Within DFT (PBEsol), AlPtCoTa (F-43m, cubic) is found to have a mean density of states in a window of roughly ±0.2 eV centred on EF of 0.859 states/eV per atom, a mean magnitude of the group velocity on the Fermi surface of 2.670 10⁵ m/s, a spin polarisation near the Fermi level of -44.95 % and a largest atomic spin magnetic moment of 1.053 Bohr magnetons.
Sn5AgSb4 (I4/mmm, tetragonal) was studied in MGGAC, where its mean density of states in a window of roughly ±0.2 eV centred on EF equals 0.477 states/eV per atom.
Within TPSS, LaNiSn (P-62m) is found to have a mean density of states in a window of roughly ±0.2 eV centred on EF of 0.342 states/eV per atom.
Ru3ZrN4 (Cmmm, orthorhombic) (under 12 GPa pressure) was studied in DFT (PBEsol), where its mean density of states in a window of roughly ±0.2 eV centred on EF equals 0.872 states/eV per atom.
Within DFT (PBEsol), Al2CuNi3Hf2 (P3m1, trigonal) (under 6 GPa pressure) is found to have a mean density of states in a window of roughly ±0.2 eV centred on EF of 0.462 states/eV per atom.
Within DFT (PBEsol), Al4Co3Rh (P4/mmm, tetragonal) is found to have a mean density of states in a window of roughly ±0.2 eV centred on EF of 0.494 states/eV per atom.
Within r2SCAN+SOC, Pd3AuY2 (P4mm, tetragonal) (remark: doubtful) is found to have a mean density of states in a window of roughly ±0.2 eV centred on EF of 0.394 states/eV per atom.
Within r2SCAN meta-GGA, PdZn (Pmmn) is found to have a mean density of states in a window of roughly ±0.2 eV centred on EF of 0.297 states/eV per atom, a mean magnitude of the group velocity on the Fermi surface of 9.095 10⁵ m/s, a Voigt–Reuss–Hill shear modulus of 31.05 GPa, a Hill-averaged Young's modulus of 86.75 GPa, a Poisson's ratio (Voigt–Reuss–Hill average) of 0.397 and a longitudinal sound speed in the polycrystalline material of 4.266 km s⁻¹.
Within r2SCAN meta-GGA, PdYP (P-6m2, hexagonal) is found to have a mean density of states in a window of roughly ±0.2 eV centred on EF of 0.371 states/eV per atom, a mean magnitude of the group velocity on the Fermi surface of 4.754 10⁵ m/s, a Voigt–Reuss–Hill shear modulus of 48.92 GPa, a Hill-averaged Young's modulus of 129.7 GPa, a single-crystal elastic constant C11 of 221.9 GPa and a single-crystal elastic constant C12 of 136.8 GPa.
CdIn3Mg4 (P4/mmm, tetragonal) was studied in AM05, where its mean density of states in a window of roughly ±0.2 eV centred on EF equals 0.353 states/eV per atom.
Ni6BBi2 (Fm-3m) (+1% uniaxial strain along [110]) was studied in r2SCAN meta-GGA, where its mean density of states in a window of roughly ±0.2 eV centred on EF equals 0.788 states/eV per atom, its strain-induced change in total energy equals 0.106 meV atom⁻¹ and its uniaxial stress (tension positive) equals 0.468 GPa.
Within r2SCAN meta-GGA, Zr2PdMn3Al2 (P3m1) (+1.6% biaxial strain in the (10-10) plane, other dimensions held) is found to have a mean density of states in a window of roughly ±0.2 eV centred on EF of 0.431 states/eV per atom, a spin polarisation near the Fermi level of -27.60 % and a largest atomic spin magnetic moment of 3.978 Bohr magnetons.
hexagonal ZrO (under 15 GPa pressure) was studied in DFT-LDA, where its mean density of states in a window of roughly ±0.2 eV centred on EF equals 0.044 states/eV per atom.
InZnCe (P6_3/mmc, hexagonal) (+2.25% biaxial strain parallel to (11-20)) was studied in HSEsol (remark: doubtful: the cells may be in different spin or electronic states, so their differences needn't come from the stated change), where its mean density of states in a window of roughly ±0.2 eV centred on EF equals 0.404 states/eV per atom, its spin polarisation near the Fermi level equals -3.32 % and its largest atomic spin magnetic moment equals 1.168 Bohr magnetons.
Within TM, Ga2CdCoSr (P4/mmm, tetragonal) is found to have a mean density of states in a window of roughly ±0.2 eV centred on EF of 0.718 states/eV per atom.
Sc4SbS3 (I4/mmm, tetragonal) (using the Sc4AsS3 cell parameters) was studied in SOGGA, where its mean density of states in a window of roughly ±0.2 eV centred on EF equals 0.456 states/eV per atom.
Within r2SCAN meta-GGA, CoMn3Y2Si4 (P-4m2, tetragonal) is found to have a mean density of states in a window of roughly ±0.2 eV centred on EF of 0.378 states/eV per atom, a spin polarisation near the Fermi level of -9.32 % and a largest atomic spin magnetic moment of 3.047 Bohr magnetons.
AlNb4Ti5 (P4/mmm, tetragonal) (using the Ti5W4Al cell parameters) was studied in HSE12, where its mean density of states in a window of roughly ±0.2 eV centred on EF equals 1.117 states/eV per atom.
Within SCAN, NbGaF3 (Pm-3m) is found to have a mean density of states in a window of roughly ±0.2 eV centred on EF of 1.301 states/eV per atom.
Ag3Sn (Imm2) was studied in r2SCAN meta-GGA, where its mean density of states in a window of roughly ±0.2 eV centred on EF equals 0.270 states/eV per atom, its mean magnitude of the group velocity on the Fermi surface equals 10.53 10⁵ m/s and its total energy with respect to the Pmmn structure equals 44.74 meV atom⁻¹.
ScMg3Te4 (Cmmm, orthorhombic) (using the Mg3YTe4 cell parameters) was studied in OFR2, where its mean density of states in a window of roughly ±0.2 eV centred on EF equals 0.573 states/eV per atom.
Nb3P2 (P4/mbm, tetragonal) was studied in DFT (PBEsol), where its mean density of states in a window of roughly ±0.2 eV centred on EF equals 0.655 states/eV per atom.
MgPd4Zn4 (I4/mmm) was studied in r2SCAN meta-GGA, where its mean density of states in a window of roughly ±0.2 eV centred on EF equals 0.376 states/eV per atom.
MoTiSe3Te (Cm) was studied in r2SCAN-L, where its mean density of states in a window of roughly ±0.2 eV centred on EF equals 0.675 states/eV per atom.
Within DFT (PBEsol), CuPdPtNi (F-43m, cubic) is found to have a mean density of states in a window of roughly ±0.2 eV centred on EF of 1.188 states/eV per atom, a mean magnitude of the group velocity on the Fermi surface of 2.124 10⁵ m/s, a spin polarisation near the Fermi level of -53.80 % and a largest atomic spin magnetic moment of 0.812 Bohr magnetons.
Within DFT (PBEsol), SmB5C (P4mm, tetragonal) (+1% equibiaxial strain in (001), other strain components zero) is found to have a mean density of states in a window of roughly ±0.2 eV centred on EF of 1.433 states/eV per atom, a spin polarisation near the Fermi level of 91.40 %, a largest atomic spin magnetic moment of 5.510 Bohr magnetons, a strain-induced change in total energy of 2.742 meV atom⁻¹ and a ⟨σ∥⟩ (tension positive) of 4.683 GPa.
Within DFT (PBEsol), Rh3Mn2Sb (P-3m1, trigonal) (+1.5% biaxial strain parallel to (0001)) is found to have a mean density of states in a window of roughly ±0.2 eV centred on EF of 0.600 states/eV per atom, a spin polarisation near the Fermi level of -5.91 %, a largest atomic spin magnetic moment of 3.784 Bohr magnetons, a magnetocrystalline anisotropy energy (positive for an easy axis) of -0.024 meV atom⁻¹, a Ku of -0.257 MJ/m³ and an orbital magnetic moment of the most magnetic element of 0.020 Bohr magnetons.
Within HSE06 hybrid DFT, AlPdMg2 (P4/mmm, tetragonal) (-3.6% strain along [100], no Poisson relaxation) is found to have a mean density of states in a window of roughly ±0.2 eV centred on EF of 0.268 states/eV per atom and a mean magnitude of the group velocity on the Fermi surface of 11.29 10⁵ m/s.
AlPt3 (Pm-3m, cubic) was studied in AM05, where its mean density of states in a window of roughly ±0.2 eV centred on EF equals 0.686 states/eV per atom and its mean magnitude of the group velocity on the Fermi surface equals 3.838 10⁵ m/s.
Within DFT (PBEsol), CoFe6Mn (P4/mmm, tetragonal) (uniaxially strained by -1.5% along [001]) is found to have a mean density of states in a window of roughly ±0.2 eV centred on EF of 1.008 states/eV per atom, a spin polarisation near the Fermi level of 32.22 %, a largest atomic spin magnetic moment of 2.255 Bohr magnetons, a strain-induced change in total energy of 1.443 meV atom⁻¹ and a uniaxial stress (tension positive) of -2.819 GPa.
Within TPSS, KZrTe2 (R3m) is found to have a mean density of states in a window of roughly ±0.2 eV centred on EF of 0.594 states/eV per atom and a mean magnitude of the group velocity on the Fermi surface of 3.766 10⁵ m/s.
LaBaS2Br (P4/nmm, tetragonal) was studied in TASK, where its mean density of states in a window of roughly ±0.2 eV centred on EF equals 0.160 states/eV per atom.